Simulation summary

With r²SCAN+rVV10, we obtain for Be2CrO4H (R-3m) a net magnetic moment μ of 0.0 μB per atom.

Calculations on AgCrK₄As₃ (P2₁/m) with r²SCAN+rVV10 yield a net magnetic moment μ of 0.0 μB per atom.

Calculations on CsClO4 (Pnma) with DFT (r2SCAN) yield a net magnetic moment μ of 0.0 μB per atom.

With r²SCAN+U, we obtain for VRbCl₃ (P6₃/mmc) a net magnetic moment μ of 0.0 μB per atom.

Calculations on Ac8Co7TeO24 (R-3) with r²SCAN+U yield a net magnetic moment μ of 0.4 μB per atom.

Calculations on Sc2S3-type Lu₂Se₃ with DFT (PBEsol) yield a net magnetic moment μ of 0.0 μB per atom.

With DFT (r2SCAN), we obtain for YMnAs2 (P21/m) a net magnetic moment μ of 0.0 μB per atom.

With DFT (r2SCAN), we obtain for Tm3AuN (Cmcm) (remark: 4f moments left out) a net magnetic moment μ of 0.2 μB per atom.